Task: estimate the ωB97X-D3(BJ) result for CrO2Cl2 + Si2Cl6 → CrO2(SiCl3)Cl + SiCl4 (silylation, gas phase) (remark: a species has a lower, rearranged form).
Answer: ΔSr(T = 298 K, P = 1 bar) 6.0 J/(mol K) and reaction zero-point energy change ΔE_ZPE -1.1 kJ/mol

Q: What does DFT-r2SCAN give for an O atom (bonded to 2 In and 2 Ga; 3.00 Å from the defect) at an O vacancy (charge 0; the missing O was bonded to 3 In and 1 Ga; nearest metals In at 1.5 Å, Ga at 1.8 Å, In at 2.3 Å, In at 2.4 Å and Zn at 3.0 Å) in amorphous In-Ga-Zn oxide (In:Ga:Zn = 3:1:2) (remark: not checked against measurements; a learned potential made the glass; it may ionize in a larger cell; with the core hole its sign may differ)?
A: The initial-state O 1s core-level binding energy shift relative to the O average in the defect-free film is 0.17 eV and the initial-state O 1s core-level binding energy shift relative to the same atom in the defect-free structure is 0.07 eV.

Q: What does r2SCAN+rVV10 give for the band of the O-H stretch of weakly hydrogen-bonded OH bonded to two Zn (one mode per cell) at the reacting site before the step O-H* + O-MoO2Cl* → (O)2MoO2* + HCl (earlier: MoO2Cl2 binds at O-H and loses Cl as HCl) on amorphous InGaZnO4 with 6.9 OH per nm² (1.2 nm² cell) (remark: such values missed their lab check in r2SCAN+rVV10; one small patch, and a learned potential made the glass)?
A: The harmonic frequency is 3728 cm⁻¹ and the harmonic frequency ω of the deuterated analog (D for H) is 2715 cm⁻¹.

Q: What does RPBE on r2SCAN geometries give for vacancy-mediated migration of Zn in zirconium carbide in Fm-3m (replacing carbon, with a carbon-site vacancy as its partner) (remark: not checked against measurements)?
A: The vacancy–solute binding energy, positive for attraction is 0.10 eV.

Q: What does r2SCAN ΔSCF on r2SCAN+rVV10 geometries give for a Ru atom (in O2Ru; bonded to 2 O, and to 2 Si of the surface) of reacted RuO4 (split into O2Ru (on Si) and 2 × O (on Si)) on Si(100)-(2×1), with one F on each dimer atom (coverage 0.85 per nm²) (remark: not checked against measurements; other products may be lower; less sure, as electrons probably drifted into a level that the hole pulls down; less sure for a transition metal in a compound)?
A: The Ru 3d5/2 chemical shift referenced to the ruthenium atom bonded to 4 O in the free RuO4 molecule is -7.31 eV and the core-hole screening part of the Ru 3d5/2 CLS relative to Ru coordinated to 4 O in an isolated RuO4 molecule is -3.82 eV.

Q: What does r2SCAN ΔSCF on r2SCAN+rVV10 geometries give for an O atom (in OH; bonded to H, and to S of the surface; accepting an H bond from S, donating an H bond to S) of reacted atomic O (turned into OH (with H from the slab, on S)) on zinc-blende ZnS(110) with as many H2S as top-layer Zn, one in three dissociated to SH and H (adsorption density 0.82 nm⁻²) (remark: not checked against measurements; the surface is metastable, as it has a lower form; other products may be lower)?
A: The O 1s binding-energy shift excluding final-state relaxation, relative to O coordinated to 2 H in gaseous H2O is 1.57 eV.

Task: estimate the DFT-PBEsol result for the band of the twist of CH2 bonded to O and Ru (mixed with the rock of CH2 bonded to O and Ru; one mode per cell) at the reacting site after the step OMe* → H2C=O* + H* (earlier: OMe is adsorbed alone) on bare Ru(0001) (1.0 nm² cell) (remark: not checked against measurements; the product may have lower forms).
Answer: per-cell infrared absorption intensity for light polarized normal to the surface 0.0 km/mol

Q: What does DFT-r2SCAN give for interstitially incorporated Ag in amorphous La2O3 (charge state +1, averaged over the lowest-energy site in each cell) (remark: this method missed its lab check; a learned potential made the glass)?
A: The shortest Ag–X distance (X = any atom) is 2.14 angstrom.

Q: What does CCSD(T)//ωB97X-D3(BJ) give for the homogeneous gas-phase protolytic reaction between ZrCl4 and CH3CH2OH producing Zr(CH3CH2O)Cl3 and HCl (remark: the same calculation in ωB97M-V missed its lab check on transition metals' reaction enthalpies)?
A: The molar reaction enthalpy ΔrH at T = 298 K is -14.2 kJ/mol.

Q: What does optB88-vdW on rev-vdW-DF2 geometries give for an ordered monolayer of the phosphonic acid C7H9O3P (R-PO(OH)2 → RPO3H* + ½ H2, R = benzyl) on bare (110) surface of RuAl (surface density 3.19 molecules per nm², 2 in each cell) (remark: not checked against measurements; r2SCAN+rVV10's magnetism here may be an artefact; noisy by about 0.05 eV)?
A: The bare-substrate work function is 4.92 eV.

Task: estimate the DD-r2SCAN + one-dimensional multiphonon theory with HSE06 coupling result for a Ca–vacancy defect pair (CaGa–VGa) in β-gallium oxide in C2/m (4-fold O-coordinated Ga site (mean distance 1.84 Å) and 6-fold O-coordinated Ga site (mean distance 2.00 Å), total magnetic moment 2 μB for q = 0 and 1 μB for q = -1) (remark: the same atoms are lower as another defect; the host also self-traps holes; from an extrapolated curve; depends on where the coupling is taken; such values missed their lab check badly, and real capture can be far faster).
Answer: hole capture cross section by direct multiphonon emission at room temperature for the defect in charge state -1 1e-16 cm²

Q: What does RPBE//rev-vdW-DF2 give for CH3CH2OH* → CH3CH2O* + H* on Mo(110) precovered with 5.3 I/nm² (A = 1.12 nm²) (remark: not checked against measurements; the layer rearranges into a higher form than its reference, and a lower one may exist)?
A: The reaction energy for separately adsorbed reactants and products is -0.54 eV.

Task: estimate the PBEsol on HSE06 geometries result for an O vacancy with 2 N in place of 2 O beside it (charge +5; spin moment 1 μB; 0.9 Å into the amorphous Al2O3 from the interface; nearest its centre are N at 0.3 Å, N at 1.1 Å and Zn at 2.2 Å) in a stack of amorphous Al2O3 on amorphous InGaZn4O7 (remark: atoms' shifts narrowly missed their lab check; one small model of the interface; includes a wider rearrangement of the stack; atoms move off their sites).
Answer: initial-state Zn 2p binding energy shift due to the defect, for a single atom 3.0 Å from the defect centre 1.68 eV, mean initial-state O 1s core-electron binding energy shift (ΔCEBE) induced by the defect on 2 atoms lying 3.1 Å from its centre 1.77 eV, change in O 1s binding energy on introducing the defect (initial-state model, single-atom value, 3rd highest among 3 kinds of site 3.3 Å from the defect centre) 0.93 eV, initial-state contribution to the defect-induced O 1s binding-energy shift ΔEB of an individual atom 3.3 Å from the defect center (algebraically 2nd highest of 3 distinct shifts at that distance) 1.05 eV, defect-induced O 1s core-level binding energy shift (initial-state approximation, single atom at 3.3 Å from the defect centre, highest-valued of 3 groups there) 2.33 eV and initial-state Al 2p binding energy shift due to the defect, for a single atom 3.4 Å from the defect centre 1.44 eV

Q: What does LAK on r2SCAN geometries give for an O atom (bonded to 2 In and 2 Ga at 1.92 to 2.24 Å) in amorphous multicomponent oxide with In, Ga and Zn cations in a mole ratio of 3:2:1 (quenched sample no. 7, free of defects) (remark: such values missed their lab check; a learned potential made the glass)?
A: The ¹⁷O C_Q is 3.24 MHz.

Task: estimate the PBE0-D3(BJ)//ωB97X-D3(BJ) result for the gas-phase dissociation Cu(nacnac)(C2H4) → Cu(nacnac) + C2H4 (nacnac: N,N'-dimethyl-2,4-pentanediiminato) (remark: not checked against measurements).
Answer: bond dissociation energy (BDE) at 0 K 1.42 eV

Task: estimate the RPBE//rev-vdW-DF2 result for H loss from Si2H6* to give SiH3SiH2* and H* on the Si-terminated (112) facet of tetragonal-phase MoSi2 already carrying 4.8 Cl adatoms per nm² (A = 1.24 nm²) (remark: the surface itself rearranges; the layer rearranges into a higher form than its reference, and a lower one may exist; only an estimate, as no saddle converged; the reactant is unbound in this method, so this means little).
Answer: energy barrier for the surface reaction from the adsorbed initial state 0.94 eV

Task: estimate the HISS result for interstitial O atom in the vicinity of the a-HfO2/a-InGaZn4O7 interface (position 0.1 Å into a-InGaZn4O7 from interface 2, 2 O nearest neighbours at charge +2, 1 Ga + 1 Hf + 1 Zn nearest neighbours at charge -2) (remark: one site in one model; a metastable level in HSE06; not converged with the cell's size; the same calculation in HSE06 missed its lab check).
Answer: (+1/-2) charge transition level above the a-InGaZn4O7 VBM 2.20 eV and (-1/-2) charge transition level above the a-InGaZn4O7 VBM 1.63 eV

Task: estimate the ωB97X-D3(BJ) result for gaseous Ru(PF3)5 (name: pentakis(trifluorophosphine)ruthenium).
Answer: energy of zero-point vibrations 1.516 eV

Task: estimate the binary-encounter-Bethe (BEB) theory on G0W0 levels//ωB97X-D3(BJ) result for gaseous MoH2Cl4 (name: tetrachlorodihydridomolybdenum) (remark: not checked against measurements).
Answer: electron-impact TICS at 12 eV 0.379 Å², electron-impact TICS at 15 eV 2.82 Å², electron-impact TICS at 20 eV 7.87 Å², electron-impact TICS at 30 eV 14.2 Å², electron-impact TICS at 50 eV 18.9 Å² and electron-impact TICS at 70 eV 19.7 Å²

Task: estimate the HISS result for interstitial O in non-crystalline In-Ga oxide of metal ratio In:Ga = 3:1 (where the defect of charge 0 is a peroxide species, first O coordinated to Ga at 2.07 Å and In at 2.25 and 2.61 Å, second to In at 2.05 and 2.19 Å) (remark: a learned potential made the glass; not checked against measurements, and a related check on crystals missed; a single hole may be bound too weakly; one site in one model; includes a lasting rearrangement of the glass; a lower form of another sort isn't counted).
Answer: defect correlation energy U_eff 0.03 eV

Task: estimate the rev-vdW-DF2//r2SCAN+rVV10 result for EtSH adsorbed on hydroxylated tetragonal SrTiO3(001), SrO-ended, with 3.3 OH that bridge two Sr and 3.3 lattice OH per nm² (coverage 0.83 per nm², reacted: split into C2H5S (on Sr) and H (on O), 1 S-H bond opened) (remark: not checked against measurements; the real surface's reconstruction is left out; the surface is metastable, as it has a lower form; other products may be lower).
Answer: reactive adsorption energy E_ads vs. gas-phase adsorbate (more negative = stronger binding) -1.05 eV

Task: estimate the DFT-r2SCAN result for Cu replacing Ni at the coincidence interface between NiAl(110) and Ru(0001) (Γ = 1/0.93 atoms/nm², 8:15 interface supercell, twisted by 30°, Ru lattice strained -0.2% and -2.2%) (remark: not checked against measurements; an idealized interface, with no sites tried inside the Ru).
Answer: segregation energy at the most stable site, relative to a substitutional site in bulk NiAl (negative = favorable segregation) -0.36 eV

Task: estimate the DFT-r2SCAN result for substitutional Si at the Σ5(310)[001] symmetric tilt grain boundary in fcc Cu (one Si atom per 0.20 nm² of GB area, tension normal to the GB at 0 K, lateral lattice parameters fixed, 40-site bicrystal, minimum width 3.6 Å, GB spacing 12 Å) (remark: not checked against measurements).
Answer: ideal tensile strength change vs. pristine GB -14.2 %

Task: estimate the DFT-PBEsol result for the antipolar Pbca phase of ZrO2 with 12.5% cation-site Gd and 6.25% anion-site F substitution (σ = 0, single SQS configuration, Zr28Gd4O60F4) (remark: not checked against measurements).
Answer: pseudocubic short-axis length 5.084 angstrom, second-longest pseudocubic lattice parameter 5.137 angstrom and long-axis lattice parameter of the pseudocubic cell 5.281 angstrom

Task: estimate the r2SCAN+rVV10//rev-vdW-DF2 result for the reaction Ir(hfac)(CO)2* → Ir(hfac)(CO)* + CO* on Ir(111) precovered with 5.6 NH per nm² (1.61 nm² cell, hfac: hexafluoroacetylacetonate) (remark: the same calculation in rev-vdW-DF2 missed its lab check on clean surfaces' barriers; the layer has a lower arrangement that the search missed; the barrier may be too high, as the path starts above the reactants' lowest state; counts from the reactant's rearranged layer; the top may be too high, as its layer is in a higher form than the reactant's; the search may have missed a lower arrangement of the layer).
Answer: apparent activation energy relative to the gas-phase reactant -2.46 eV and ΔΔE_TS (covered − clean, each vs. gas phase) 0.88 eV

Task: estimate the DFT-HSE06 result for a Cd–F defect pair (Cd_Ga–F_i) in hexagonal gallium nitride (charge -1, spin 1/2, about C1 symmetry, nucleus: N with 3 Ga at 1.88 to 2.02 Å and 1 Cd at 2.52 Å, with the most spin).
Answer: ¹⁴N principal hyperfine coupling constant (smallest in magnitude) -9.66 MHz, ¹⁴N principal hyperfine coupling constant (middle by magnitude) -9.92 MHz, principal ¹⁴N hyperfine coupling constant of largest magnitude 96.3 MHz and core-polarization contribution to the ¹⁴N isotropic hyperfine coupling constant -36.1 MHz

Q: What does r2SCAN+rVV10 give for the ligand transfer F* + SiCl4 → Cl* + SiFCl3, which hands Cl to a top Sc atom (originally bonded to 6 F) on sixfold-coordinated site on ScF3(100) (cell area 1.62 nm²) (remark: not checked against measurements)?
A: The reactant adsorption energy before reaction (negative means binding) is -0.67 eV, the overall reaction energy, separated reactants to separated products is -0.50 eV, the reaction energy from the separated reactants to the adsorbed products, before desorption is -1.16 eV and the product desorption energy is 0.66 eV.

Task: estimate the optB88-vdW//rev-vdW-DF2 result for the elementary step SiHF2* + * → SiF2* + H* on Mo5Si3(110) with Si termination (remark: the same calculation in rev-vdW-DF2 missed its lab check).
Answer: energy barrier for the surface reaction from the adsorbed initial state 0.80 eV

Task: estimate the r2SCAN+rVV10 result for an orthorhombic (Pca2_1) ZrO2(001) ferroelectric capacitor with C-terminated TiC(111) electrodes at zero bias (8 cation planes thick, rock-salt TiC strained to fit the film, single domain, polarization counted from cubic fluorite, polarity named as it started, at the interface that the polarization points away from) (remark: not checked against measurements; the film didn't stay uniform, so its phase and any polarization are only the starting ones; an electrode reconstructed; an interface reacted; the film reconstructed here).
Answer: number of contacts from film Zr to electrode C, normalized by interface area 17.5 per nm², shortest Zr(film)–C(electrode) distance 2.29 angstrom, average Zr(film)–C(electrode) bond length 2.57 angstrom, number of contacts from film Zr to electrode Ti, normalized by interface area 15.0 per nm², shortest Zr(film)–Ti(electrode) distance 3.56 angstrom and average Zr(film)–Ti(electrode) bond length 3.76 angstrom

Task: estimate the r2SCAN+rVV10 result for (Al, V) co-doped monoclinic HfO2 (P21/c) with 9.38% Al and 9.38% V on the cation sites (σ = 0, single SQS configuration, Hf26Al3V3O64) (remark: not checked against measurements).
Answer: energy above the polar orthorhombic phase (Pca2_1) -51.8 meV per formula unit

Task: estimate the LAK on r2SCAN geometries result for an O atom (neighbours Ga at 1.81 Å (which has 3 O), In at 2.12 Å (6 O), In at 2.25 Å (5 O); 3.59 Å from the defect) at an O vacancy (charge +1; the missing O was bonded to 2 In, 1 Ga and 1 Zn; nearest metals Zn at 1.9 Å, Ga at 2.0 Å, In at 2.5 Å, In at 2.7 Å and Ga at 3.2 Å) in amorphous multicomponent oxide with In, Ga and Zn cations in a mole ratio of 4:1:1 (remark: not checked against measurements; a learned potential made the glass; the structure isn't a minimum in HSE06; this form is never the stable one in HSE06).
Answer: A_iso(¹⁷O) -33.2 MHz, smallest-magnitude principal component of the oxygen-17 hyperfine interaction -18.0 MHz, oxygen-17 principal hyperfine parameter A of intermediate magnitude -18.8 MHz and largest-magnitude principal value of the ¹⁷O hyperfine tensor -62.8 MHz

Q: What does LAK on r2SCAN geometries give for an O atom (neighbours Ga at 1.81 Å (which has 5 O), Zn at 1.93 Å (4 O), In at 2.15 Å (5 O); 2.72 Å from the defect) at an O vacancy holding two H (charge 0; as two H on metals; the missing O was bonded to 2 In, 1 Ga and 1 Zn; nearest metals Zn at 2.1 Å, In at 2.2 Å, Ga at 2.3 Å, In at 2.4 Å and In at 3.3 Å) in amorphous multicomponent oxide with In, Ga and Zn cations in a mole ratio of 1:2:1 (remark: such values missed their lab check; a learned potential made the glass)?
A: The ¹⁷O C_Q is -2.24 MHz and the electric field gradient asymmetry parameter is 0.78.